DFT results

compound  case  theory  remark  shift of the conduction band minimum on doping, referenced to the host atomic cores [eV]  remaining spectral weight at the bottom of the conduction band [%]  titanium character of the conduction band edge [%]
2H-WSe2 (space group P63/mmc) doped with 2.0×10²¹ cm⁻³ titanium occupying 12.5% of the tungsten sites  bulk layered structure, periodically repeated neutral impurities, r2SCAN+rVV10 lattice of the pure host, spin-orbit coupling not included  LAK on r2SCAN+rVV10 geometries  not checked against measurements; its carriers are neither clearly free nor bound  0.139  94  5.4